| Formula | Space group | Case | Theory | Remark | Result |
|---|---|---|---|---|---|
| c-silicon | - | substitutional Co atom, defect charge -2, electron spin 3/2, local symmetry close to T<sub>d</sub> | PBEsol on HSE06 geometries | sensitive to the k-mesh | net spin magnetization summed over all Co sites 1.22 electrons; net spin magnetization summed over all Si sites 1.78 electrons |
| beta-gallium oxide | - | Co on the Ga site, q = -1, S = 3/2, 6-fold coordinated Ga site with a mean O–Ga distance of 2.00 Å, approximate Cs symmetry | HSE | - | net spin magnetization summed over all Co sites 2.74 electrons; net spin magnetization summed over all Ga sites 0.01 electrons; net spin magnetization summed over all O sites 0.25 electrons |
| monoclinic hafnium oxide | - | interstitial Co, S = 1 center with charge +3, pseudo-C<sub>i</sub> symmetry | r2SCAN on HSE06 geometries | - | net spin magnetization summed over all Co sites 1.76 electrons; net spin magnetization summed over all Hf sites 0.00 electrons; net spin magnetization summed over all O sites 0.24 electrons |
| wurtzite gallium nitride | - | interstitial Co, +2 charge state, S = 3/2, near-C3v symmetry | r2SCAN on HSE06 geometries | - | net spin magnetization summed over all Co sites 2.39 electrons; net spin magnetization summed over all Ga sites 0.05 electrons; net spin magnetization summed over all N sites 0.56 electrons |
| IGZO | P2/m, #10 | Co on the Ga site, Ga/Zn row ordering, q = +1, S = 3/2, near-Cs symmetry | r2SCAN on HSE06 geometries | the ground state is unsure | net spin magnetization summed over all Co sites 2.28 electrons; net spin magnetization summed over all Ga sites 0.01 electrons; net spin magnetization summed over all In sites 0.00 electrons; net spin magnetization summed over all O sites 0.66 electrons; net spin magnetization summed over all Zn sites 0.05 electrons |
| bixbyite indium oxide | Ia-3, #206 | Co on the In site, q = 0, S = 2, 6-coordinate In site, mean In–O distance 2.18 Å, near-S<sub>6</sub> symmetry | DD-PBE0 on HSE06 geometries | - | net spin magnetization summed over all Co sites 3.22 electrons; net spin magnetization summed over all In sites 0.02 electrons; net spin magnetization summed over all O sites 0.76 electrons |
| wurtzite zinc oxide | - | Co on the Zn site, 0 charge state, S = 3/2, near-C3v symmetry | PBEsol on HSE06 geometries | not a gapped ground state in this method | net spin magnetization summed over all Co sites 2.68 electrons; net spin magnetization summed over all O sites 0.43 electrons; net spin magnetization summed over all Zn sites -0.11 electrons |